{"compound": "BaSr₃Rh₄Co₄Sn₈", "space_group": "I4mm", "method": "HISS", "calculated energy band gap [eV]": 0.00}
{"compound": "HfTi2O6", "space_group": "P1", "system": "neutral O vacancy (site 1 of 6), 36-atom cell, from the pure elements", "method": "SevenNet-0 (machine-learned potential)", "formation energy E_f [eV]": 4.63}
{"compound": "Sr₃BeN₂O", "space_group": "P4/mmm", "system": "(110) facet, 5.3 Å thick layer", "method": "HISS", "remark": "doubtful: it includes the strain energy of another functional's geometry", "γ_surf [J m-2]": 0.57}
{"compound": "In₃Sn", "space_group": "Pm3̄m", "system": "(111) facet, 5.4 Å thick layer", "method": "HSE06", "calculated energy band gap [eV]": 0.00, "experimental value": "bulk In3Sn (I4/mmm): band gap 0 eV (a metal, no gap)"}
{"compound": "Hf₄RuCo", "space_group": "P4/mmm", "method": "r2SCAN", "magnetic moment [μB per atom]": 0.18}
{"compound": "RuRh₂Pt", "space_group": "I4̄m2", "method": "r2SCAN+SOC", "average volume per atom [A^3/atom]": 14.0}
{"compound": "TiTaNiAu", "space_group": "P4mm", "system": "point defect Cu_Ni, 1 in every 8 substituted", "method": "r2SCAN", "unit cell dimension a [Å]": 3.200, "lattice constant c [Å]": 6.044, "average distance from the dopant site to its 14 nearest neighbors [Å]": 2.877, "per-atom volume change ΔV/V0 [%]": 0.285}
{"compound": "V₂Cr₃", "space_group": "I4/mmm", "system": "point defect Zr_V, 1 in every 10 substituted", "method": "PBEsol", "density of states within about 0.4 eV of the Fermi energy [states/eV per atom]": 0.845}
{"compound": "CrMn₂Si", "space_group": "Fm3̄m", "system": "(110) facet, 5.9 Å thick layer", "method": "PBEsol", "remark": "doubtful", "mean nearest-neighbour distance [Å]": 2.364, "extent of the slab's atomic coordinates along the surface normal [Å]": 4.304, "minimum nearest-neighbour distance [Å]": 2.345}
{"compound": "CoAgAl₂", "space_group": "Cmme", "method": "MACE-MPA-0 (machine-learned potential)", "E_f [eV/atom]": -0.21}
{"compound": "LaScPd₆", "space_group": "P4/mmm", "system": "point defect In_Pd (next to 8 Pd and 4 Sc), 1 in every 24 substituted", "method": "r2SCAN", "density of states within about 0.4 eV of the Fermi energy [states/eV per atom]": 0.208}
{"compound": "BaIn₄Sb₂", "space_group": "C2/m", "system": "neutral point defect Sbᵢ, 28-site supercell", "method": "PBEsol", "density of states within about 0.4 eV of the Fermi energy [states/eV per atom]": 0.370}
{"compound": "MgS₂", "space_group": "Pa3̄", "system": "(110) facet, 8.6 Å thick layer", "method": "TM", "remark": "doubtful: it includes the strain energy of another functional's geometry", "γ_surf [J m-2]": 0.94}
{"compound": "antiferrodistortive strontium titanate", "system": "point defect Gd_Ti, 1 in every 8 substituted", "method": "PBEsol", "total spin moment ms of the cell [Bohr magnetons]": 6.004, "largest local spin magnetic moment μ_spin [Bohr magnetons]": 6.491}
{"compound": "Hf6VC7", "space_group": "C2/m", "method": "HSE06", "density of states within about 0.4 eV of the Fermi energy [states/eV per atom]": 0.168}
{"compound": "Cu₆Zn₅Ge", "space_group": "P2/m", "system": "neutral point defect Va_Cu (next to 4 Cu, 1 Ge and 7 Zn), relative to the pure elements, supercell of 24 atoms", "method": "r2SCAN+SOC", "remark": "doubtful: it includes the strain energy of another functional's geometry", "formation energy E_f [eV]": 0.47}
{"compound": "Zr₃NbTe₈", "space_group": "R3̄m", "system": "point defect Ta_Nb, 1 in every 4 substituted", "method": "HSE06+D3(BJ)", "substitution energy E_sub [eV]": 0.18}
{"compound": "rhombohedral barium bismuthate", "space_group": "R3̄", "method": "HSE06", "calculated widest gap in the density of states around EF [eV]": 1.044, "calculated E_LUMO − E_HOMO [eV]": 1.044}
{"compound": "lautite (CuAsS)", "space_group": "Pnma", "system": "Fe substituting for Cu, 1 in 8", "method": "r2SCAN+rVV10", "density of states within about 0.4 eV of the Fermi energy [states/eV per atom]": 0.099, "spin polarization near the Fermi level [%]": -25.23, "total spin moment ms of the cell [Bohr magnetons]": 2.964, "largest local spin magnetic moment μ_spin [Bohr magnetons]": 2.730}
{"compound": "Cu2HgSiS4", "space_group": "I-42m", "method": "MGGAC", "electron band mass [m_e]": 0.24}
{"compound": "Sc₂InN₃", "space_group": "Pmmm", "system": "neutral point defect Sc_In, 48-site supercell", "method": "DD-PBE0", "calculated widest gap in the density of states around EF [eV]": 1.556, "calculated E_LUMO − E_HOMO [eV]": 1.556}
{"compound": "CuAlSeTe", "space_group": "Cc", "system": "(010) facet, 16.3 Å thick layer", "method": "r2SCAN+rVV10", "remark": "doubtful: it includes the strain energy of another functional's geometry", "γ_surf [J m-2]": 0.54}
{"compound": "Ti₂Cr₂C₃", "space_group": "R3̄m", "system": "(101̄1) facet, 10.1 Å thick layer", "method": "PBEsol", "mean nearest-neighbour distance [Å]": 1.945, "extent of the slab's atomic coordinates along the surface normal [Å]": 8.674, "minimum nearest-neighbour distance [Å]": 1.814}
{"compound": "cadmium stannate", "space_group": "Pbam", "system": "point defect Sc_Sn, 1 in every 4 substituted", "method": "HSE06", "calculated widest gap in the density of states around EF [eV]": 1.800, "calculated E_LUMO − E_HOMO [eV]": 0.000, "total spin moment ms of the cell [Bohr magnetons]": 1, "largest local spin magnetic moment μ_spin [Bohr magnetons]": 0.205}
{"compound": "TiMoCN", "space_group": "P-3m1", "method": "HSE06", "density of states within about 0.4 eV of the Fermi energy [states/eV per atom]": 0.388}
{"compound": "Ti₆MoCo₅", "space_group": "Cmmm", "method": "PBEsol", "calculated energy band gap [eV]": 0.00}
{"compound": "Ba2MgAl3Ge4", "space_group": "C222", "system": "Ga substituting for Al (5-fold site), 1 in 9", "method": "r2SCAN", "density of states within about 0.4 eV of the Fermi energy [states/eV per atom]": 0.268}
{"compound": "MnCu₂Zn₆", "space_group": "C2/m", "system": "(010) facet, 7.6 Å thick layer", "method": "vdW-DF-cx", "remark": "not the ground state", "work function [eV]": 4.03}
{"compound": "Cd₄SSe₂Te", "space_group": "I4̄2m", "system": "(100) facet, 15.3 Å thick layer", "method": "r2SCAN", "remark": "doubtful: the cell's symmetry or starting geometry may have kept it from a lower structure", "γ_surf [J m-2]": 0.71}
{"compound": "CrPd6Sn", "space_group": "P4/mmm", "system": "neutral Sn vacancy, 32-atom cell", "method": "r2SCAN", "mean radial shift ⟨Δr⟩ of the defect's first neighbours (negative if inward) [Å]": -0.019, "largest displacement magnitude among host-lattice atoms [Å]": 0.031}
{"compound": "Au₁₂AgZn₃", "space_group": "P4/mmm", "system": "neutral point defect Agᵢ, relative to the pure elements, supercell of 32 atoms", "method": "HSE06", "remark": "doubtful: it includes the strain energy of another functional's geometry", "formation energy E_f [eV]": 2.91}
{"compound": "VNi2Al3", "space_group": "P4/mmm", "method": "r2SCAN", "unit cell dimension a [Å]": 2.777, "lattice constant c [Å]": 9.729}